{"compound": "C-N bond scission in adsorbed CN to give C* + N* on Al/Ni-terminated NiAl(110)", "method": "rev-vdW-DF2", "remark": "not checked against measurements", "reaction energy (each species adsorbed separately) [eV]": 0.17}
{"compound": "amorphous Al2O3 surface bearing 7.2 OH groups per nm²", "system": "reaction [C2H5O]* + Hf(NMe2)4 → NMe2* + [C2H5O]Hf(NMe2)3 (Hf(NMe2)4 = tetrakis(dimethylamido)hafnium) at a full inhibitor layer of ethanol (bound by EtOH + OH* → C2H5O* + H2O; 5.4 per nm²), less one molecule per cell,, surface cell area 1.11 nm²", "method": "HSE06-D3(BJ)//r2SCAN+rVV10", "remark": "not checked against measurements; one patch of a glass that a learned potential made; the slab has a lower form", "reaction energy (from the separated reactants to the adsorbed products) [eV]": -0.74}